First-principles data

When LaNiZnSn<sub>2</sub> (P4/nmm, no. 129) is calculated with DFT (r2SCAN), the occupation n_5d per La atom is 2.3, the mean energy of the filled lanthanum 5d states measured from the Fermi level is -2.50 eV, the occupation n_4f per La atom is 0.2, the mean energy of the filled lanthanum 4f states measured from the Fermi level is -1.53 eV, the occupation n_3d per Ni atom is 8.9 and the mean energy of the filled nickel 3d states measured from the Fermi level is -1.91 eV.